DFT results

MgNi2Sb (110) surface (#225), 6.5 Å film / PBEsol / electronic density of states near the Fermi level (within about 0.2 eV) 0.711 states/eV per atom
InAl2Sb3 (C2), (100) surface, 6.7 Å film / PBEsol / conduction band minimum below the vacuum level 4.8 eV